Calculated properties

Calculations on In2AlP2As (P3m1) with PET-OMat-S (machine-learned potential) yield a bulk modulus K of 61 GPa.
Calculations on IrAlF6 (R-3) with PET-OMat-S (machine-learned potential) yield a bulk modulus K of 41 GPa.
Calculations on Ta2CoRu5 (I4/mmm) with GGA-PBEsol yield a bulk modulus K of 298 GPa.
Calculations on ordered Hf1.5Ti0.5Rh (P4mm) with PET-OMAD-S (machine-learned potential) yield a bulk modulus K of 145 GPa.
With DFT-LDA, we obtain for ZrSn2S5Se (P3m1) a bulk modulus K of 42 GPa.
Calculations on ZrWS3Se (P3m1) with optB88-vdW yield a bulk modulus K of 43 GPa.
Calculations on Ti4Pt4GeSi3 (I-42m) with PET-OMAD-S (machine-learned potential) yield a bulk modulus K of 170 GPa.
Calculations on Pb5SSeTe3 (R3m) with DFT-LDA yield a bulk modulus K of 53 GPa.
With GGA-PBEsol, we obtain for TaMoInC (P-6m2) a bulk modulus K of 185 GPa.
With GGA-PBEsol, we obtain for CsNaMoCl6 (P312) a bulk modulus K of 12 GPa.
Calculations on Hf2AlC MAX phase (P63/mmc) with SevenNet-0 (machine-learned potential) yield a bulk modulus K of 137 GPa.
With GGA-PBEsol, we obtain for Fe5Ir (C2/m) a bulk modulus K of 210 GPa.
With GGA-PBEsol, we obtain for ScMo5 (C2/m) a bulk modulus K of 217 GPa.
With GGA-PBEsol, we obtain for YHf2Rh3 (P4/mmm) a bulk modulus K of 150 GPa.
With PET-OMAD-S (machine-learned potential), we obtain for CaMg3 (P6_3/mmc) a bulk modulus K of 29 GPa.
With PET-OMat-S (machine-learned potential), we obtain for Ru2GeAl (P4/mmm) a bulk modulus K of 202 GPa.
Calculations on Y3AuZn2 (P4/mmm) with MACE-MPA-0 (machine-learned potential) yield a bulk modulus K of 65 GPa.
With GGA-PBEsol, we obtain for WPd4 (I4/mmm) a bulk modulus K of 224 GPa.
With GGA-PBEsol, we obtain for Ga2AlN2P (Cm) a bulk modulus K of 142 GPa.
Calculations on ordered Hf1.5Ti0.5Pd (P4mm) with HSE12s yield a bulk modulus K of 142 GPa.
With GGA-PBEsol, we obtain for LiAg2Cu2 (Cmcm) a bulk modulus K of 101 GPa.
Calculations on Ag2CuSn (P4/mmm) with GGA-PBEsol yield a bulk modulus K of 109 GPa.
With PET-MAD-S 1.6 (machine-learned potential), we obtain for Al6SbAs5 (Cm) a bulk modulus K of 64 GPa.
With GGA-PBEsol, we obtain for PbCd3Se4 (I-42m) a bulk modulus K of 46 GPa.